Computed values

| crystal | symmetry | system | functional | remark | isotropic ¹⁹³Ir hyperfine coupling a [MHz] |
|---|---|---|---|---|---|
| Ga1 In1 O4 Zn1 | P2/m, no. 10 | gallium-site iridium (Ir_Ga), Ga and Zn ordered in rows, charge +3, spin 1/2, about Cs symmetry, nucleus: Ir with 5 O at 1.79 to 2.04 Å, part of the defect and with the most spin | DD-PBE0 on HSE06 geometries | transition-metal guests' couplings missed their lab check; much of the isotropic part may be the PAW potential's error; the PAW potential made test molecules' isotropic parts too large; the orbital term is left out, and may be large; the isotropic part lacks core polarization | -74.5 |